First-principles data

Formula  System  Theory  Remark  avg. effective CN of La  Mean La–ligand bond length [angstrom]  Average Bader effective charge of La [e]  Closest La···H contact distance [angstrom]  Mean change of the bond vectors well away from the dopants [angstrom]
freestanding ZrO2 membrane with (010) faces and 6 cation layers, derived from the polar oIII polymorph (Pca2_1)  c is the polar axis, 2×1 cell, bare, 1 La substituting Zr plus 1 interstitial H atom(s) per 54 Å² cell, in the second cation layer  r²SCAN+rVV10  not checked against measurements  6.8  2.440  2.17  3.06  0.02
a free-standing (010) film of 6 cation layers cut from polar orthorhombic (Pca21) Hf0.5Zr0.5O2  polar axis c, Hf and Zr in alternate planes, 2×1 cell, bare, doped with 1 La for Hf and 1 interstitial H per 53 Å² cell, dopants in the middle layers  r²SCAN+rVV10  not checked against measurements; the doped film is only metastable; includes a lasting rearrangement of the host  7.5  2.442  2.16  4.62  0.11